DFT results

Compound, Symmetry, System, Functional, Remark, Formation energy E_f [eV]
Rb2FeI4, "P21, no. 4", "neutral iodine vacancy defect (Vac_I) (site 3 of 4), 28-atom cell, from the pure elements", r²SCAN, -, 2.50
Zn6S2Se3Te, "P-4m2, no. 115", "neutral sulfur vacancy defect (Vac_S), 24-atom cell, from the pure elements", PBEsol, -, 3.42
PdSe6Br2, "P-1, no. 2", "neutral selenium vacancy defect (Vac_Se) (site 3 of 3), 27-atom cell, from the pure elements", HSE06+D3(BJ), doubtful: it includes the strain energy of another functional's geometry, 1.00
NaZnSeH, "R-3m, no. 166", "neutral selenium vacancy defect (Vac_Se), 32-atom cell, from the pure elements", r2SCAN+D3(BJ)-ATM, -, 4.05
ordered W0.25Mo0.75SSe, "Pmm2, no. 25", "neutral selenium-on-molybdenum antisite (Se_Mo) (site 1 of 3), 24-atom cell, from the pure elements", rVV10, -, 5.52
Ti6PdSb2, P31m, "neutral Ti vacancy (13-fold site), 27-atom cell, from the pure elements", LDA, doubtful: it includes the strain energy of another functional's geometry, 2.43
Hf5ZrC3N3, "P3m1, no. 156", "neutral nitrogen vacancy defect (Vac_N) (site 1 of 3), 36-atom cell, from the pure elements", PBEsol, -, 3.21
TiMoB4, "P6/mmm, no. 191", "neutral boron vacancy defect (Vac_B), 24-atom cell, from the pure elements", PET-OMAD-S (machine-learned potential), -, 1.03
Cu7BiO12, Im-3, "neutral Cu vacancy (4-fold site), 40-atom cell, from the pure elements", MACE-MPA-0 (machine-learned potential), -, 3.81
Hf2PtSe4Te2, -, "neutral tellurium vacancy defect (Vac_Te) (next to 3 Hf) in a sheet, 27-atom cell, from the pure elements", PBEsol, doubtful, 1.85
La2AgCu4Ge3, P-4m2, "neutral La vacancy, 30-atom cell, from the pure elements", r2SCAN+SOC, doubtful: it includes the strain energy of another functional's geometry, 4.50
ordered Mg0.5Zn0.5O, "Pmm2, no. 25", "neutral zinc vacancy defect (Vac_Zn) (site 1 of 3), 32-atom cell, from the pure elements", vdW-DF-cx, doubtful: it includes the strain energy of another functional's geometry, 6.34
URuGa5, P4/mmm, "neutral U-on-Ru antisite, 28-atom cell, from the pure elements", PET-OMat-S (machine-learned potential), -, 3.76
Ru4Ir, R-3m, "neutral N interstitial, 35-atom cell, Ru-rich", HSE06, doubtful: it includes the strain energy of another functional's geometry, 0.17
WAlN2, "P3m1, no. 156", "neutral tungsten-on-aluminum antisite (W_Al) (site 1 of 2), 32-atom cell, from the pure elements", r2SCAN+SOC, doubtful: it includes the strain energy of another functional's geometry, 2.78
Sc2SbBi, R-3m, "neutral Sc vacancy, 28-atom cell, from the pure elements", rev-vdW-DF2, doubtful: it includes the strain energy of another functional's geometry, 3.26